Calculations on Sc replacing Hf in hafnium(IV) oxide (HfO2) (Pca21) (charge 0, spin 1/2, about C1 symmetry, nucleus: O with 3 Hf at 2.04 to 2.16 Å, 2.74 Å from the atom with the most spin) with r²SCAN on HSE06 geometries (remark: a lower, rearranged state exists; the electron may be partly the host's own) yield a nuclear quadrupole coupling constant of ¹⁷O of 2.22 MHz and an integrated spin magnetization in the atom's Voronoi volume of 0.029 electrons. Calculations on Se replacing O in monoclinic zirconium(IV) oxide (P21/c) (charge -1, spin 1/2, on the O site with 3 Zr at a mean 2.09 Å, about C1 symmetry, nucleus: O with 4 Zr at 2.15 to 2.27 Å, 2.27 Å from the atom with the most spin) with r²SCAN on HSE06 geometries yield a nuclear quadrupole coupling constant of ¹⁷O of -0.80 MHz and an integrated spin magnetization in the atom's Voronoi volume of 0.022 electrons.